DFT results

HSE06 run on HfO2:Si (polar orthorhombic, Pca2_1) with Si on 6.25% of cation sites and 3.12% of O sites vacant, the vacancies uncompensated, stress-free, one quasi-random Hf30Si2O62 cell (remark: not checked against measurements) finished: bulk modulus (Voigt–Reuss–Hill average) = 202 GPa, shear modulus G (VRH) = 101 GPa
r2SCAN run on polar o-HfO2 with 18.8% of the cations replaced by In and 4.69% of the O sites left vacant as compensation, stress-free, one quasi-random Hf26In6O61 cell (remark: not checked against measurements; the polar phase is strongly distorted) finished: bulk modulus (Voigt–Reuss–Hill average) = 199 GPa, shear modulus G (VRH) = 85 GPa
PBEsol run on vacancy-compensated 12.5 cation% Y-doped ZrO2 in the polar Pca21 structure (3.12% of O sites vacant, layer-by-layer dopant filling of adjoining cation planes stacked along a), stress-free, Zr28Y4O62 cell (remark: not checked against measurements; the polar phase is strongly distorted) finished: bulk modulus (Voigt–Reuss–Hill average) = 195 GPa, shear modulus G (VRH) = 86 GPa
HSE06 run on Hf0.5Zr0.5O2:C (Pca2₁, C on 6.25% of cation sites), stress-free, one quasi-random Hf15Zr15C2O64 cell (remark: not checked against measurements) finished: bulk modulus (Voigt–Reuss–Hill average) = 193 GPa, shear modulus G (VRH) = 97 GPa
r2SCAN+rVV10 run on polar o-Hf0.5Zr0.5O2 with 12.5% of the cations replaced by Cr and 3.12% of the O sites left vacant as compensation, stress-free, one quasi-random Hf14Zr14Cr4O62 cell (remark: not checked against measurements) finished: bulk modulus (Voigt–Reuss–Hill average) = 191 GPa, shear modulus G (VRH) = 98 GPa
HSE06 run on polar orthorhombic ZrO2 (space group Pca2_1) with 12.5% of the cations replaced by Gd and 12.5% by Nb, stress-free, one quasi-random Zr24Gd4Nb4O64 cell (remark: not checked against measurements; the polar phase is strongly distorted; uncertain, as one strain is very soft) finished: bulk modulus (Voigt–Reuss–Hill average) = 140 GPa, shear modulus G (VRH) = 63 GPa
r2SCAN+rVV10 run on monoclinic (P21/c) Hf0.5Zr0.5O2 with Sn on 6.25% of the cation sites and uncompensated vacancies on 1.56% of the O sites, stress-free, one quasi-random Hf15Zr15Sn2O63 cell (remark: not checked against measurements) finished: bulk modulus (Voigt–Reuss–Hill average) = 164 GPa, shear modulus G (VRH) = 92 GPa
r2SCAN+rVV10 run on polar orthorhombic HfO2 (space group Pca2_1) with 3.12% of the cations replaced by Lu and 3.12% by Ta, stress-free, one quasi-random Hf30LuTaO64 cell (remark: not checked against measurements) finished: bulk modulus (Voigt–Reuss–Hill average) = 226 GPa, shear modulus G (VRH) = 120 GPa
r2SCAN run on polar orthorhombic (Pca21) ZrO2 with La on 6.25% of the cation sites, Y on 6.25% of the cation sites and compensating vacancies on 3.12% of the O sites, stress-free, one quasi-random Zr28La2Y2O62 cell (remark: not checked against measurements; the polar phase is strongly distorted) finished: bulk modulus (Voigt–Reuss–Hill average) = 197 GPa, shear modulus G (VRH) = 77 GPa
r2SCAN+rVV10 run on tetragonal HfO2 (P42/nmc) with Si on 12.5% of cation sites in a layer-by-layer filling of adjacent cation planes normal to the polar phase's c axis, stress-free, Hf28Si4O64 cell (remark: not checked against measurements; the tetragonal cell is distorted, and is tetragonal only on average) finished: bulk modulus (Voigt–Reuss–Hill average) = 214 GPa, shear modulus G (VRH) = 60 GPa
HSE06 run on Hf0.5Zr0.5O2:C (Pca2₁, C on 12.5% of cation sites), stress-free, one quasi-random Hf14Zr14C4O64 cell (remark: not checked against measurements; uncertain, as one strain is very soft) finished: bulk modulus (Voigt–Reuss–Hill average) = 160 GPa, shear modulus G (VRH) = 74 GPa